crystal & symmetry & case & functional & remark & result \\
\hline
ordered HgSe0.5Te0.5 & Pmn2_1 & (100) slab, 4.5-Å-thick slab & PBEsol & - & valence band maximum below the vacuum level 5.17 eV \\
CN4Si2 & Aea2 & Mn substituting for Si, 12.5% Mn doping & PBEsol & doubtful & computed largest spacing between adjacent energy levels near the Fermi level 1.348 eV \\